Calculated properties

1. TiSi (Pnma, No. 62), Rh dissolved, chemical potentials bounded by the elemental phases or spontaneous vacancy formation, competing compounds not considered: PBEsol on r2SCAN geometries (remark: the same calculation in r2SCAN missed its lab check) Ti-rich equilibrium activation enthalpy of diffusion via V_Ti, with its most stable site as the zero of energy 8.15 eV, equilibrium Ea for Ti-vacancy-assisted diffusion from the ground-state site, Si-rich 4.56 eV